First-principles data

According to rVV10, rhombohedral SnScSbTe<sub>4</sub> (R3m) (+1% uniaxial strain along [0001]) (remark: without LO-TO splitting) has a top zone-centre optical mode of 213 1/cm.

According to PBEsol, tetragonal In<sub>2</sub>RhPt (P4/mmm) (remark: without LO-TO splitting) has a top zone-centre optical mode of 192 1/cm.

At the PET-MAD-S 1.6 (machine-learned potential) level, RuPdAs (P4/nmm) (remark: without LO-TO splitting) shows a top zone-centre optical mode of 296 1/cm.

According to vdW-DF-cx, rock-salt lead selenide (+1% biaxial strain in the (110) plane, other dimensions held) (remark: without LO-TO splitting) has a top zone-centre optical mode of 60 1/cm. In experiments on unstrained PbSe (Fm-3m), the zone-centre TO phonon is 44 cm⁻¹ (300 K).

At the PBEsol level, monoclinic LuFCl<sub>2</sub> (C2/c) (at 4 GPa) (remark: without LO-TO splitting) shows a top zone-centre optical mode of 513 1/cm.

According to PBEsol, monoclinic CdAg<sub>2</sub>GeSe<sub>3</sub>Te (Cm) (+0.8% biaxial strain in the (010) plane) (remark: without LO-TO splitting) has a top zone-centre optical mode of 252 1/cm.

At the r2SCAN level, SrYAl4 (F-43m) (remark: without LO-TO splitting) shows a top zone-centre optical mode of 346 1/cm.

According to PBEsol, tetragonal HgAg<sub>2</sub>GeTe<sub>4</sub> (I-42m) (remark: without LO-TO splitting) has a top zone-centre optical mode of 215 1/cm.

At the PBEsol level, cubic ZrY<sub>3</sub>O (Pm-3m) (remark: without LO-TO splitting) shows a top zone-centre optical mode of 327 1/cm.

At the HSE06 level, tetragonal HgLaAsO (P4/nmm) (remark: without LO-TO splitting) shows a top zone-centre optical mode of 388 1/cm.

According to r2SCAN, cubic OsNbP (F-43m) (remark: without LO-TO splitting) has a top zone-centre optical mode of 259 1/cm.

At the HSE06 level, trigonal calcium nitride (P-3m1) (+2.4% biaxial strain in the (10-10) plane) (remark: without LO-TO splitting) shows a top zone-centre optical mode of 431 1/cm.

At the PBEsol level, rhombohedral Bi<sub>2</sub>Sc<sub>3</sub> (R-3m) (remark: without LO-TO splitting) shows a top zone-centre optical mode of 256 1/cm.

According to HSE06+D3, Y2SSe2 (R-3m) (on the lattice of Bi2SSe2) (remark: without LO-TO splitting) has a top zone-centre optical mode of 264 1/cm.

At the PBEsol level, rhombohedral NiCo<sub>3</sub>AgNb (R3m) (+0.75% biaxial strain in the (0001) plane) (remark: without LO-TO splitting) shows a top zone-centre optical mode of 388 1/cm.

At the SevenNet-l3i5 (machine-learned potential) level, cubic AuRhNb<sub>6</sub> (Pm-3) (remark: without LO-TO splitting) shows a top zone-centre optical mode of 244 1/cm.

At the PET-OMat-S (machine-learned potential) level, cubic RuMnHf<sub>2</sub> (Fm-3m) (on the lattice of Ta2MnRu) (remark: without LO-TO splitting) shows a top zone-centre optical mode of 232 1/cm.

According to r²SCAN+rVV10, rhombohedral InSbGeTe<sub>4</sub> (R3m) (+2% biaxial strain in the (0001) plane) (remark: without LO-TO splitting) has a top zone-centre optical mode of 166 1/cm.

According to PBEsol, Mo2N (R-3m) (remark: without LO-TO splitting) has a top zone-centre optical mode of 634 1/cm.

At the PET-OMAD-S (machine-learned potential) level, fluorite-type Sn<sub>2</sub>Pt (+1.2% biaxial strain in the (110) plane) (remark: without LO-TO splitting) shows a top zone-centre optical mode of 144 1/cm.

At the EAM (force field) level, tetragonal CuAg<sub>3</sub> (I4/mmm) (remark: without LO-TO splitting) shows a top zone-centre optical mode of 187 1/cm.

At the PBEsol level, Hf4AlPb (I422) (remark: without LO-TO splitting) shows a top zone-centre optical mode of 369 1/cm.

According to r2SCAN, Co2VSi2 (I4/mmm) (remark: without LO-TO splitting) has a top zone-centre optical mode of 590 1/cm.

At the rVV10 level, MnF2Cl2 (P2/c) (at 4.5 GPa) (remark: without LO-TO splitting) shows a top zone-centre optical mode of 555 1/cm.